Simulation summary

| Crystal | Case | Functional | Remark | O K-edge XANES onset energy at σ = 0.25 Mb [eV] | Centroid energy of the O K-edge absorption spectrum between 528 and 548 eV [eV] | O K-edge XAS peak position (1st of 3 peaks) [eV] | O K-edge photoabsorption peak location (no. 2 of 3) [eV] | Energy of the 3rd of 3 peaks in the O K-edge XAS spectrum [eV] |
|---|---|---|---|---|---|---|---|---|
| amorphous InGaZnO4 quenched at 270 K/ps | O atom (of a hydroxyl; neighbours Zn at 2.08 Å (which has 5 O), Zn at 2.11 Å (4 O), In at 2.19 Å (5 O); H at 0.975 Å; 0.98 Å from the defect) at interstitial H (charge +1; as a hydroxyl; nearest metals Zn at 2.5 Å, Zn at 2.5 Å, In at 2.7 Å, Ga at 3.0 Å and Ga at 3.0 Å), 1 eV broadening, energy scale calibrated to ZnO's measured peak | LAK with a full core hole on r2SCAN geometries | such values missed their lab check; a learned potential made the glass | 533.68 | 539.13 | 535.8 | 539.2 | 542.3 |